Calculated properties

Within LDA+U, Zn2Cd2SSeTe2 (#38) (remark: doubtful: it includes the strain energy of another functional's geometry) is found to have an energy of mixing ΔE_mix (reference states: Cd4SSeTe2 and Zn4SSeTe2, both in space group Amm2) of 11.01 meV atom⁻¹.